Simulation summary

Nb4Ru5Ir (space group P-1, triclinic) was studied in r2SCAN, where its electric field gradient (EFG) V_zz at iridium nuclei equals 9.10 ×10²¹ V/m², its EFG asymmetry parameter η at the Ir site equals 0.52, its absolute value of eQV_zz/h at the iridium nucleus equals 180 MHz and its highest pure quadrupole resonance frequency of iridium equals 93.8 MHz. Y2AuIn (space group P4/mmm, tetragonal) was studied in r2SCAN, where its electric field gradient (EFG) V_zz at gold nuclei equals 5.07 ×10²¹ V/m², its EFG asymmetry parameter η at the Au site equals 0.00, its absolute value of eQV_zz/h at the gold nucleus equals 67.0 MHz and its highest pure quadrupole resonance frequency of gold equals 33.5 MHz. TiRuIr2 (space group P4/mmm, tetragonal) was studied in r2SCAN, where its electric field gradient (EFG) V_zz at ruthenium nuclei equals 0.85 ×10²¹ V/m². Within r2SCAN, La8Co3Ir (space group Cm, monoclinic) is found to have an electric field gradient (EFG) V_zz at iridium nuclei of 9.21 ×10²¹ V/m², an EFG asymmetry parameter η at the Ir site of 0.18, an absolute value of eQV_zz/h at the iridium nucleus of 182 MHz and a highest pure quadrupole resonance frequency of iridium of 91.4 MHz. La2Ni3Ir (space group R-3m, rhombohedral) was studied in r2SCAN, where its electric field gradient (EFG) V_zz at iridium nuclei equals -31.1 ×10²¹ V/m², its EFG asymmetry parameter η at the Ir site equals 0.00, its absolute value of eQV_zz/h at the iridium nucleus equals 613 MHz and its highest pure quadrupole resonance frequency of iridium equals 307 MHz. YAuOTe (space group P4/nmm, tetragonal) was studied in r2SCAN, where its electric field gradient (EFG) V_zz at gold nuclei equals 3.90 ×10²¹ V/m², its EFG asymmetry parameter η at the Au site equals 0.00, its absolute value of eQV_zz/h at the gold nucleus equals 51.6 MHz and its highest pure quadrupole resonance frequency of gold equals 25.8 MHz. Cu2AuAsS4 (space group I-42m, tetragonal) was studied in r2SCAN, where its electric field gradient (EFG) V_zz at gold nuclei equals 12.5 ×10²¹ V/m² and its EFG asymmetry parameter η at the Au site equals 0.00. Within r2SCAN, BaIrV2O8 (space group P-3, trigonal) is found to have an electric field gradient (EFG) V_zz at iridium nuclei of 33.5 ×10²¹ V/m² and an EFG asymmetry parameter η at the Ir site of 0.00. Within r2SCAN+rVV10, Rb2AuInBr6 (space group P1, triclinic) is found to have an electric field gradient (EFG) V_zz at gold nuclei of -36.4 ×10²¹ V/m², an EFG asymmetry parameter η at the Au site of 0.23, an absolute value of eQV_zz/h at the gold nucleus of 481 MHz and a highest pure quadrupole resonance frequency of gold of 243 MHz. Within r2SCAN, LaPt3In3 (space group P63/m, hexagonal) is found to have an electric field gradient (EFG) V_zz at lanthanum nuclei of 1.19 ×10²¹ V/m², an absolute value of eQV_zz/h at the lanthanum nucleus of 5.95 MHz, a highest pure quadrupole resonance frequency of lanthanum of 1.28 MHz, an electric field gradient (EFG) V_zz at platinum nuclei of 32.0 ×10²¹ V/m² and an EFG asymmetry parameter η at the Pt site of 0.36. PtAuZn4 (space group C2/m) was studied in r2SCAN, where its electric field gradient (EFG) V_zz at platinum nuclei equals 12.9 ×10²¹ V/m², its EFG asymmetry parameter η at the Pt site equals 0.04, its electric field gradient (EFG) V_zz at gold nuclei equals 15.1 ×10²¹ V/m², its EFG asymmetry parameter η at the Au site equals 0.10, its absolute value of eQV_zz/h at the gold nucleus equals 200 MHz and its highest pure quadrupole resonance frequency of gold equals 100 MHz. Within r2SCAN, BaSrPtAg (space group Amm2, orthorhombic) is found to have an electric field gradient (EFG) V_zz at platinum nuclei of -13.3 ×10²¹ V/m² and an EFG asymmetry parameter η at the Pt site of 0.24.